Computed values

Calculations on 193Ir Mössbauer spectroscopy of Ir4CrV3 in #65 with r²SCAN yield an average isomer shift relative to Ir metal of 1.24 mm/s.
With r2SCAN+rVV10, we obtain for Hg2In2ZrCl6 in C2/m a m_e* of 0.39 m_e.
Calculations on GaMg2LaSi in #107 with r²SCAN yield an unscreened plasma energy of the conduction electrons of 3.66 eV, a minimum Drude plasma frequency over polarization directions of 3.22 eV, a lowest-energy plasmon of 13.03 eV, a solar absorptance of an opaque sample of 44 %, a visible light transmission (VLT) through a 10 nm film of 25 % and a spectral width of the hyperbolic regime of 0.00 eV.
Calculations on Pr3B2O6Cl3 in #176 with r²SCAN yield a hole eff. mass (ab plane) of 1.9 m_e and a hole effective mass along c of 23 m_e.
Calculations on AlInAuCa in #38 with r²SCAN yield a Drude plasma frequency of 4.21 eV, a √⟨v_F²⟩ of 7.27 ×10⁵ m/s, a product of electrical resistivity ρ and carrier mean free path λ of 22.0 ×10⁻¹⁶ Ω m², a minimum unscreened plasma frequency of 3.47 eV, a maximum plasma energy ħω_p of 5.11 eV and a figure of merit ρλ along the optimal transport axis of 15.4 ×10⁻¹⁶ Ω m².
With r2SCAN shifted to the HSE06 gap, we obtain for potassium stannate (K2SnO3) in #62 an index of refraction for a-polarized light (589 nm) of 1.77, a RI at 589 nm (along b) of 1.73 and an index of refraction for c-polarized light (589 nm) of 1.73.
Calculations on AlPdNaF6 in #163 with r²SCAN yield a 4d orbital population per Pd atom (occupied states) of 8.3, a band center ε_4d − E_VBM of occupied Pd states of -1.42 eV, a 3p orbital population per Al atom (occupied states) of 0.5, a band center ε_3p − E_VBM of occupied Al states of -4.89 eV, a 2p orbital population per F atom (occupied states) of 5.7 and a band center ε_2p − E_VBM of occupied F states of -3.62 eV.
Calculations on Na3Nd(BO3)2 in P21/c with r²SCAN yield a m_e* of 0.56 m_e.
With r²SCAN, we obtain for Ir3CrLa2As4 in #115 a Drude plasma frequency of 2.89 eV, a √⟨v_F²⟩ of 3.77 ×10⁵ m/s, a product of electrical resistivity ρ and carrier mean free path λ of 25.1 ×10⁻¹⁶ Ω m², a minimum unscreened plasma frequency of 1.14 eV, a maximum plasma energy ħω_p of 3.44 eV and a figure of merit ρλ along the optimal transport axis of 18.0 ×10⁻¹⁶ Ω m².
Calculations on BaNiSe2O6 in #62 with r2SCAN+U shifted to the HSE06 gap yield an index of refraction for a-polarized light (589 nm) of 1.93, a RI at 589 nm (along b) of 1.96 and an index of refraction for c-polarized light (589 nm) of 1.87.
Calculations on BiAg3Y2Se6 in #12 with r2SCAN shifted to the HSE06 gap with spin–orbit coupling yield a calculated optical absorption onset relative to E_g of 0.37 eV, a direct absorption edge (α = 10 μm⁻¹) of 1.86 eV, an optical absorption coefficient for vertical transitions at a wavelength of 589 nm of 27 per μm and a theoretical maximum power conversion efficiency of a 0.5 μm thick solar cell from direct absorption of 22.0 %.
With r2SCAN+rVV10, we obtain for TiVSe2I2 in Imm2 an unsigned quadrupole coupling constant (QCC) of V of 3.78 MHz and a position of the highest-frequency peak in the vanadium NQR spectrum of 0.732 MHz.